Within r2SCAN, tetragonal SnCoCu2Se4 (I-42m) is found to have a density of 5.69 g/cm³, an energy above competing phases of -1 meV/atom and a cohesive energy of 3.59 eV/atom. Measurements on SnCoCu2Se4 (I-42m) find a density of 5.66 g/cm³ (tetragonal, calculated from X-ray cell). Within r2SCAN, cubic InPtMgLu (F-43m) is found to have a net magnetic moment of 0.0 μB/atom. orthorhombic In2ZnPtMg2 (F222) was studied in PBE, where its volume equals 20 Å³/atom. La2Pt2AsP (P-3m1) was studied in r2SCAN, where its net magnetic moment equals 0.0 μB/atom. Within r2SCAN, orthorhombic ScTl3F6 (Imm2) is found to have a net magnetic moment of 0.0 μB/atom. Within PBE, CsBa2Ta3O8S2 (P4/mmm) is found to have a formation energy of -2.6 eV/atom. Within PBE, orthorhombic FeMgGe (Pnma) is found to have a largest atomic moment of 1.85 μB, a magnetisation of 0.00 T, a size of the spin polarisation at Fermi level of 0.0 % and a lead of parallel spins over the best other order of -45 meV per magnetic atom. Within r2SCAN+U, monoclinic MnSrCl4 (P21/c) is found to have a net magnetic moment of 0.0 μB/atom. monoclinic Sc5TlS8 (C2/m) was studied in r2SCAN, where its density equals 3.61 g/cm³, its energy above competing phases equals 11 meV/atom and its cohesive energy equals 5.29 eV/atom. L12 Al3Zr (Pm-3m) was studied in r2SCAN, where its net magnetic moment equals 0.0 μB/atom. Within r2SCAN, tetragonal Os2IrO6 (P42/mnm) (remark: the magnetic order is undecided) is found to have a largest atomic moment of 0.29 μB, a magnetisation of 0.00 T, a size of the spin polarisation at Fermi level of 0.0 % and a lead of parallel spins over the best other order of -3.7 meV per magnetic atom. tetragonal Ga2PdS4 (I4/m) was studied in HSE06, where its theoretical least direct gap equals 2.93 eV. Within HSE06, rhombohedral LuLi4O2F3 (R3m) is found to have a theoretical band gap of 6.3 eV. AlTiTaO6 (P2) was studied in r2SCAN, where its density equals 6.41 g/cm³, its energy above competing phases equals 48 meV/atom and its cohesive energy equals 6.90 eV/atom. orthorhombic Rh2Te (Pnma) was studied in PBE, where its bulk modulus equals 153 GPa. Within r2SCAN, hexagonal Al4Ni4La8I3 (P-6m2) is found to have a formation energy of -0.7 eV/atom.